Calculated properties

fcc Rh(111)/rocksalt ZrN(001)/fcc Rh(111) heterostructure with a ZrN thickness of 4 atomic planes, bottom/middle/top, surface cell ratio 5:3:5, ε_max = 1.6%, in-plane rotation of close-packed rows between adjacent crystals 14° (lower interface), 14° (upper interface), leads co-oriented
functional: r2SCAN
remark: an idealized interface
upper-interface interlayer spacing, ZrN–Rh: 2.61 Å
shortest N–Rh interatomic distance at the upper Rh/ZrN interface: 3.10 Å
shortest Zr–Rh interatomic distance at the upper Rh/ZrN interface: 2.60 Å

the fcc Rh(111) / 7 atomic planes of N-terminated WC-type TaN(0001) / fcc Rh(111) junction, listed from the bottom up, matched at 16:13:16 surface cells, strained by up to 1%, each crystal's close-packed rows turned from the last one's by 14° then 14°, the two leads twinned
functional: r2SCAN
remark: an idealized interface
upper-interface interlayer spacing, TaN–Rh: 1.81 Å
shortest N–Rh interatomic distance at the upper Rh/TaN interface: 1.97 Å
shortest Ta–Rh interatomic distance at the upper Rh/TaN interface: 2.97 Å

L12 Al3Sc(111) / Si-terminated fluorite CoSi2(111) junction, stack order bottom → top, 3:7 coincidence-lattice match, strained by at most 0.3%, twist angle 11° between consecutive crystals' close-packed rows
functional: r2SCAN
remark: an idealized interface
interlayer spacing (between the lower Al3Sc and the upper CoSi2): 2.11 Å
distance of closest approach between Al atoms of Al3Sc and Si atoms of the CoSi2 on top of it: 2.48 Å
distance of closest approach between Al atoms of Al3Sc and Co atoms of the CoSi2 on top of it: 2.66 Å
distance of closest approach between Sc atoms of Al3Sc and Si atoms of the CoSi2 on top of it: 2.53 Å
distance of closest approach between Sc atoms of Al3Sc and Co atoms of the CoSi2 on top of it: 2.91 Å

L12 Al3Sc(111) / MnP-type NiSi(010) junction, listed from the bottom up, strained by up to 1.9%, each crystal's close-packed rows turned from the last one's by 14°
functional: r2SCAN
remark: an idealized interface
interlayer spacing (between the lower Al3Sc and the upper NiSi): 2.08 Å
distance of closest approach between Al atoms of Al3Sc and Si atoms of the NiSi on top of it: 2.48 Å
distance of closest approach between Al atoms of Al3Sc and Ni atoms of the NiSi on top of it: 2.43 Å
distance of closest approach between Sc atoms of Al3Sc and Si atoms of the NiSi on top of it: 2.60 Å
distance of closest approach between Sc atoms of Al3Sc and Ni atoms of the NiSi on top of it: 2.71 Å

fcc Cu(111) / W-terminated W5Si3-type W5Si3(110) junction, lowest layer listed first, 12 and 2 surface cells matched, strain within 1.8%, close-packed rows parallel
functional: r2SCAN
remark: an idealized interface; a lower structure may exist
interfacial layer separation between the bottom Cu and the top W5Si3: 1.71 Å
d_min(Cu–Si) across the lower Cu/upper W5Si3 interface: 2.31 Å
d_min(Cu–W) across the lower Cu/upper W5Si3 interface: 2.53 Å

the hcp Ru(0001) / Y-terminated CrB-type YSi(010) junction, listed from the bottom up, matched at 16:6 surface cells, strained by up to 1.4%, each crystal's close-packed rows turned from the last one's by 23°
functional: r2SCAN
remark: an idealized interface
interfacial layer separation between the bottom Ru and the top YSi: 2.36 Å
d_min(Ru–Si) across the lower Ru/upper YSi interface: 2.37 Å
d_min(Ru–Y) across the lower Ru/upper YSi interface: 2.61 Å

the bcc W(110) / 4 atomic planes of bcc Ta(110) / fcc Cu(111) junction, listed from the bottom up, matched at 7:7:9 surface cells, strained by up to 3.8%, each crystal's close-packed rows turned from the last one's by 0° then 6°
functional: r2SCAN
remark: an idealized interface
interlayer spacing at the Ta/top Cu interface: 2.31 Å
minimum Ta–Cu distance between the Ta and the top Cu: 2.69 Å

the C11b MoSi2(110) / 4 atomic planes of rock-salt TiN(001) / C11b MoSi2(110) junction, listed from the bottom up, matched at 6:12:6 surface cells, strained by up to 2.5%, each crystal's close-packed rows turned from the last one's by 3° then 3°
functional: r2SCAN
remark: an idealized interface
MoSi2/TiN interfacial spacing (MoSi2 underneath): 2.56 Å
nearest-neighbour Si–N spacing (minimum) between the underlying MoSi2 and the TiN: 2.64 Å
nearest-neighbour Si–Ti spacing (minimum) between the underlying MoSi2 and the TiN: 2.55 Å
nearest-neighbour Mo–N spacing (minimum) between the underlying MoSi2 and the TiN: 2.35 Å
nearest-neighbour Mo–Ti spacing (minimum) between the underlying MoSi2 and the TiN: 2.78 Å

the fcc Cu(111) / 4 atomic planes of bcc Ta(110) / fcc Cu(111) junction, listed from the bottom up, matched at 14:10:14 surface cells, strained by up to 2.1%, each crystal's close-packed rows turned from the last one's by 9° then 9°, the two leads twinned
functional: r2SCAN
remark: an idealized interface
interlayer spacing at the Ta/top Cu interface: 2.32 Å
minimum Ta–Cu distance between the Ta and the top Cu: 2.52 Å

the L12 Al3Sc(111) / 11 atomic planes of N-terminated rock-salt TiN(111) / L12 Al3Sc(111) junction, listed from the bottom up, matched at 1:4:1 surface cells, strained by up to 2.3%, close-packed rows parallel, the two leads aligned
functional: r2SCAN
remark: an idealized interface
Al3Sc/TiN interfacial spacing (Al3Sc underneath): 1.14 Å
nearest-neighbour Al–N spacing (minimum) between the underlying Al3Sc and the TiN: 1.99 Å
nearest-neighbour Al–Ti spacing (minimum) between the underlying Al3Sc and the TiN: 2.95 Å
nearest-neighbour Sc–N spacing (minimum) between the underlying Al3Sc and the TiN: 2.16 Å
nearest-neighbour Sc–Ti spacing (minimum) between the underlying Al3Sc and the TiN: 3.10 Å

Si-terminated fluorite CoSi2(111) / 4 atomic planes of hcp Ru(0001) / Si-terminated fluorite CoSi2(111) junction, bottom/middle/top, surface cell ratio 7:13:7, ε_max = 1.3%, in-plane rotation of close-packed rows between adjacent crystals 5° (lower interface), 5° (upper interface), leads co-oriented
functional: r2SCAN
remark: an idealized interface
interlayer spacing (between the lower CoSi2 and the Ru): 1.89 Å
Si–Ru distance of closest approach between the Ru interlayer and the CoSi2 beneath it: 2.28 Å
Co–Ru distance of closest approach between the Ru interlayer and the CoSi2 beneath it: 2.68 Å

bcc Mo(110) / Rh2Si-terminated MnP-type RhSi(101) junction, stack order bottom → top, 8:2 coincidence-lattice match, strained by at most 2.7%, twist angle 4° between consecutive crystals' close-packed rows
functional: r2SCAN
remark: an idealized interface
interfacial layer separation between the bottom Mo and the top RhSi: 2.31 Å
d_min(Mo–Si) across the lower Mo/upper RhSi interface: 2.71 Å
d_min(Mo–Rh) across the lower Mo/upper RhSi interface: 2.50 Å